Simulation summary

| Formula | Symmetry | System | Functional | Power conversion efficiency (PCE) under sunlight [%] | Open-circuit photovoltage under sunlight [V] | Short-circuit current per unit incident power under solar illumination [mA/W] | J–V curve fill factor under solar irradiation [%] |
|---|---|---|---|---|---|---|---|
| MgGeAs2 | I-42d | light: sun, lifetime: 1, gap: HSE06, bands: semilocal | a photovoltaic cell's simulation (drift-diffusion, with HSE06's gap and AMSET on r2SCAN's bands) | 18.4 | 0.87 | 265 | 80 |
| LiBa3Sc2GaAs2O5 | I-4m2 | light: sun, lifetime: 1, gap: HSE06, bands: semilocal | a photovoltaic cell's simulation (drift-diffusion, with HSE06's gap and AMSET on r2SCAN's bands) | 15.9 | 0.74 | 282 | 76 |